gas-phase dissociative attachment (e + AlH(OH)2 → OH⁻ + AlH(OH)) by CCSD(T)//ωB97X-D3(BJ) (remark: not checked against measurements) => thermodynamic threshold energy at 0 K 3.80 eV
gas-phase dissociative ionization e⁻ + Ph → C6H4⁺ (SMILES c1ccccc#1) + H + 2 e⁻, parent molecule: phenyl radical by PBE0-D3(BJ)//ωB97X-D3(BJ) (remark: not checked against measurements) => thermodynamic threshold energy at 0 K 13.08 eV
formation of the GeI3⁺/Br⁻ ion pair in electron collisions with free GeBrI3 molecules by PBE0-D3(BJ)//ωB97X-D3(BJ) (remark: not checked against measurements) => thermodynamic threshold energy at 0 K 7.26 eV
gas-phase dissociative electron attachment e⁻ + Co(CO)2(NO)(OH2) → Co(CO)2(OH2)⁻ (as loosely held pieces) + NO by PBE0-D3(BJ)//ωB97X-D3(BJ) (remark: not checked against measurements; a ground state's spin is unsure) => thermodynamic threshold energy at 0 K 1.02 eV
the gas-phase dissociative ionization e⁻ + HfF4(py) → HfF3(py) + F⁺ + 2 e⁻, py: pyridine by r2SCAN-D4//ωB97X-D3(BJ) (remark: not checked against measurements) => thermodynamic threshold energy at 0 K 23.98 eV
the gas-phase dissociative electron attachment e⁻ + InMe3(NCMe) → InMe3⁻ + MeCN, NCMe: acetonitrile by PBE0-D3(BJ)//ωB97X-D3(BJ) (remark: not checked against measurements) => thermodynamic threshold energy at 0 K 0.19 eV
gas-phase dissociative ionization e⁻ + RhMeCl → RhCl + CH3⁺ + 2 e⁻ by PBE0-D3(BJ)//ωB97X-D3(BJ) (remark: not checked against measurements) => thermodynamic threshold energy at 0 K 12.12 eV
EI fragmentation La(SiH3)3 + e⁻ → [SiH3]⁺ + La(SiH3)2 + 2e⁻ (gas phase) by PBE0-D3(BJ)//ωB97X-D3(BJ) (remark: not checked against measurements) => thermodynamic threshold energy at 0 K 10.52 eV